{"formula": "one Cr adatom on Cl/Si(100)-(2×1) with Cl–Si–Si–Cl dimers", "xc": "HSE06//r²SCAN+rVV10", "remark": "the same calculation in r2SCAN+rVV10 missed its lab check on barriers; the adatom is metastable, as it's lower once it enters or rearranges the surface; may depend on the cell and k-mesh", "hopping barrier along the easiest diffusion direction [eV]": 0.246}
{"formula": "an O vacancy near the interface of amorphous La2O3 on amorphous HfO2", "case": "5.2 Å into the amorphous HfO2 from interface 2, at a site bonded to 3 Hf, Fermi level at the VBM of amorphous La2O3, against O2 molecules", "xc": "HISS", "remark": "one site in one model; not converged with the cell's size; not checked against measurements", "defect formation energy E_f for q = 0 [eV]": 6.62}
{"formula": "the aqueous cleavage of the Si-Si bond of Si(SiH3)F2-SiH3 (a cluster model of silicon) by F⁻", "case": "2 further explicit waters, etchant at 1 mol/L, associative path", "xc": "ωB97M-V/C-PCM//B3LYP-D4", "remark": "this method missed its lab check", "product-complex free energy at 25 °C, referenced to the free reactants [kJ/mol]": -150.0}
{"formula": "wurtzite aluminum nitride", "case": "Ti–Sc defect pair (TiAl–ScAl), charge -1, spin 1, about Cs symmetry, nucleus: Al with 4 N at 1.86 to 1.90 Å, 2.92 Å from the atom with the most spin, mean of 2 alike", "xc": "DFT-HSE06", "remark": "the isotropic part lacks core polarization", "a_iso(²⁷Al) [MHz]": 5.56, "²⁷Al anisotropic hyperfine constant b (A∥ = a + 2b) [MHz]": 0.39}
{"formula": "gaseous GeH2(CO)", "case": "name: carbonyldihydridogermanium", "xc": "binary-encounter-Bethe (BEB) theory on G0W0 levels//ωB97X-D3(BJ)", "remark": "not checked against measurements", "total EI cross section (10 eV) [Å²]": 0.245, "total EI cross section (12 eV) [Å²]": 0.818, "total EI cross section (15 eV) [Å²]": 1.91, "total EI cross section (20 eV) [Å²]": 3.57, "total EI cross section (30 eV) [Å²]": 5.90, "total EI cross section (50 eV) [Å²]": 7.46}
{"formula": "amorphous form of In₂O₃", "case": "In atom (bonded to 5 O; 3.11 Å from the defect) at an O vacancy holding one H (charge +1; as H on metal; the missing O was bonded to 3 In; nearest metals In at 2.1 Å, In at 2.2 Å, In at 2.3 Å, In at 3.1 Å and In at 3.2 Å)", "xc": "HSE06 on r²SCAN geometries", "remark": "such values missed their lab check, which had only other elements; a learned potential made the glass", "¹¹⁵In nuclear quadrupole coupling constant (C_Q) [MHz]": -291}
{"formula": "N on O's site with added H near the interface of amorphous Al2O3 on amorphous InGaZnO4", "case": "0.6 Å into the amorphous InGaZnO4 from interface 2", "xc": "DFT-HSE06", "remark": "one site in one model; includes a wider rearrangement of the stack; not checked against measurements", "binding energy of H relative to interstitial H at 4.7 Å into the amorphous InGaZnO₄, positive for bound, E_F at the a-InGaZnO₄ CBM [eV]": 1.00}
{"formula": "vapor-phase conversion of Mo(CH₃)₃Cl₂ and Al(CH₃)₃ into Mo(CH₃)₄Cl and Al(CH₃)₂Cl by exchange of ligands", "xc": "ωB97M-V//ωB97X-D3(BJ)", "remark": "not checked against measurements", "enthalpy change from reactants to products at 298 K [kJ/mol]": -28.4, "reaction free energy ΔG at 100 °C and 1 bar [kJ/mol]": -27.9, "reaction free energy ΔG at 200 °C and 1 bar [kJ/mol]": -29.0, "reaction free energy ΔG at 300 °C and 1 bar [kJ/mol]": -30.2, "reaction free energy ΔG at 400 °C and 1 bar [kJ/mol]": -31.7}
{"formula": "2-atom Mg nucleus on an Ag(111) substrate", "case": "best structure from the search, no reaction with the substrate", "xc": "DFT-PBEsol", "remark": "the same calculation in r2SCAN+rVV10 missed its lab check", "energy gain per atom on clustering of isolated adatoms (positive if clustering is favourable) [eV]": -0.03, "reaction energy for cluster(N) → cluster(N−1) + isolated adatom, all adsorbed [eV]": -0.06, "formation energy per atom with respect to bulk metal [eV]": 0.12, "average energy per atom needed to remove all atoms of the cluster from the surface to vacuum as free atoms [eV]": 1.59}
{"formula": "Al(CH₃)₃ adsorbed on the (10-15) surface of Ru precovered with 2.4 Me-amd per nm²", "case": "1.69 nm² cell, Me-amd: N,N'-dimethylacetamidinate", "xc": "rev-vdW-DF2", "remark": "this method missed its lab check on clean surfaces; an adsorbed state may be short-lived; it may split as it lands", "adsorption energy E_ads (negative = bound) [eV]": -2.05}
{"formula": "antimony telluride", "case": "recoiling Sb atom, tetradymite structure, recoiling atom with 6 Te bonds, 140-atom supercell, 0 K, at the r2SCAN+rVV10 lattice, PKA moving along [-0.49 -0.51 1 -0.26], 24° from the nearest bond, trajectory line 1.3 Å from the Te atom 2.9 Å ahead, single trajectory, PKA energy 13.1 eV", "xc": "HSE06 on r²SCAN geometries", "remark": "not checked against measurements", "trajectory maximum of E_pot − E_pot(perfect crystal) [eV]": 9.39}
{"formula": "InP(110) (clean surface)", "case": "F atom (bonded to P of the surface; one of 2 alike) of reacted NF3 (split into N (on In and P), 2 × F (on P) and F (on In)), adsorbate coverage of 0.68 per nm²", "xc": "HSE06 ΔSCF on r²SCAN+rVV10 geometries", "remark": "not checked against measurements; other products may be lower", "E_B(F 1s) − E_B(F 1s, F bonded to N in NF₃ gas) [eV]": -3.99}